Calculated properties

CaICl (C2/m) was studied in DD-RSH-CAM, where its theoretical bandgap energy equals 6.86 eV.
Within hybrid DFT (HSE06), CdCu (P4/mmm, no. 123) is found to have a theoretical bandgap energy of 0.00 eV.
Within optB88-vdW, VRuCo2 (P4/mmm, no. 123) is found to have a theoretical bandgap energy of 0.00 eV.
Within DSH, Pb4AsI5 (C2/m, no. 12) is found to have a theoretical bandgap energy of 1.40 eV.
Within hybrid DFT (HSE06), Cs2Ga2BrCl5 (P1, no. 1) is found to have a theoretical bandgap energy of 4.78 eV.
Within LAK, fluorite-type CoSi2 (Fm-3m, no. 225) (-3% uniaxial strain along [111]) is found to have a theoretical bandgap energy of 0.00 eV.
Within HSEsol, Sr2RuGa (R3m, no. 160) is found to have a theoretical bandgap energy of 0.00 eV.
HfPt3S8 (P-3m1, no. 164) (+1.5% biaxial strain in the (0001) plane) was studied in HISS+SOC, where its theoretical bandgap energy equals 1.24 eV.
Within HISS, SrAlGaPo4 (I222) is found to have a theoretical bandgap energy of 1.07 eV.
In experiments on unstrained AuIn2 (Fm-3m), the band gap is 0 eV (a metal, no gap). Within DFT (PBEsol), fluorite-type AuIn2 (+1.6% uniaxial strain along [111]) is found to have a theoretical bandgap energy of 0.00 eV.
MgGa2Te4 (I-4, no. 82) was studied in DFT (PBEsol), where its theoretical bandgap energy equals 1.31 eV.
Within DFT (PBEsol), In2AlAs2Sb (I-4m2, no. 119) is found to have a theoretical bandgap energy of 0.00 eV.
HfZrZnIn (I4/mmm, no. 139) (at 10 GPa) was studied in hybrid DFT (HSE06), where its theoretical bandgap energy equals 0.00 eV.
Within r2SCAN+D3(BJ), HfSnSe4 (P-3m1, no. 164) (1 + 1 superlattice) is found to have a theoretical bandgap energy of 0.74 eV.
NiO2F2 (P-1, no. 2) (+1.2% uniaxial strain along [010]) was studied in hybrid DFT (HSE06), where its theoretical bandgap energy equals 2.15 eV.
Rb3AgO2 (Ibam, no. 72) was studied in hybrid DFT (HSE06), where its theoretical bandgap energy equals 2.83 eV.